According to r²SCAN, tetragonal LuTaO4 (I4_1/amd) has a ΔH_f of -3.40 eV/atom.
According to PBE+D3(BJ), monoclinic HfTiS2Se2 (P2/m) has a ΔH_f of -1.36 eV/atom.
According to DFT-LDA, monoclinic Ni2GeSi (P2_1/m) (remark: doubtful: it includes the strain energy of another functional's geometry) has a ΔH_f of -0.42 eV/atom.
At the PET-MAD-S 1.6+D3(BJ) (machine-learned potential) level, an atomically thin sheet of monoclinic Sb4S3Te3 (C2/m) (1L) shows a ΔH_f of -0.15 eV/atom.
According to PBE+D4, ZB GaAs has a ΔH_f of -0.31 eV/atom. In experiments on it, the formation enthalpy is -17 kcal/mol, or -0.369 eV/atom (298 K).
At the r²SCAN level, trigonal FeAl2F9 (P-3m1) (remark: doubtful: it includes the strain energy of another functional's geometry) shows a ΔH_f of -3.43 eV/atom.
At the GGA-PBE level, MgZnSc4O8 (F-43m) (remark: doubtful: it includes the strain energy of another functional's geometry) shows a ΔH_f of -3.09 eV/atom.
According to GGA-PBE, cubic Li2PtGa (F-43m) (remark: doubtful: it includes the strain energy of another functional's geometry) has a ΔH_f of -0.65 eV/atom.